When C6H12Se2 in P-1 is calculated with r²SCAN+D3(BJ), the average volume per atom is 10.4 A^3/atom.
When tetragonal barium molybdate (+1.5% uniaxial strain along [100]) is calculated with hybrid DFT (HSE06) (remark: doubtful), the CBM effective mass is 2.15 mₑ.
We ran DFT (r2SCAN) on Hf2InGe in P4/mmm and found that its average DOS within approximately ±0.2 eV of the Fermi level is 0.334 states/eV per atom and its average band velocity magnitude at E_F is 6.116 10⁵ m/s.
When GaFe5 in P4/mmm is calculated with PET-OMat-S (machine-learned potential), the compression modulus is 123 GPa.
We ran evGW0@PBEsol on Mg2STe in I-42d and found that its calculated minimum direct band gap is 3.955 eV.
When Sn2PdY in P4/nmm is calculated with PET-OMat-S (machine-learned potential), the lowest optical-branch frequency at the BZ center (negative for an imaginary mode) is 49.06 cm⁻¹.
We ran hybrid DFT (HSE06) on Cu8Cd in I4/mmm and found that its formation energy from the elements is 0.02 eV/atom.
When HfAl2MnO6 in R3 is calculated with HISS (remark: not the ground state), the m_h* (harmonic average over directions) is 2.279 mₑ and the maximum local spin moment is 4.407 μB.
When C4H5NO4S in P-1 is calculated with r²SCAN+D3(BJ) (remark: doubtful), the m_h* (harmonic average over directions) is 6.953 mₑ.
We ran hybrid DFT (HSE06) on Sc3InAl2N6 in Amm2 (-2.4% uniaxial strain along [010]) and found that its average volume per atom is 10.5 A^3/atom.
We ran DFT (r2SCAN) on NbTaAs2 in Cm and found that its calculated energy band gap is 0.00 eV.
When CdAgY2 in P4/mmm (+1.2% biaxial strain in the (001) plane) is calculated with mBEEF, the average volume per atom is 25.5 A^3/atom.